First-principles data

Task: estimate the r²SCAN result for intergranular diffusion of tin along the Σ3(111)[11̄0] symmetrical tilt boundary of bcc molybdenum (remark: this method missed its lab check).
Answer: energy of Sn in the substitutional position above its ground-state configuration there 0.00 eV, E(Sn_Mo + V_Mo pair) − E(most stable Sn state there) 1.05 eV and ΔE_int for Sn (interstitial or interstitialcy, relative to the most stable Sn state there) 1.11 eV

Task: estimate the RPBE result for Sn diffusing along the (101̄1)[12̄10] STGB of hcp Ru (remark: the same calculation in r2SCAN missed its lab check).
Answer: energy of Sn in the substitutional position above its ground-state configuration there 0.00 eV and E(Sn_Ru + V_Ru pair) − E(most stable Sn state there) 1.18 eV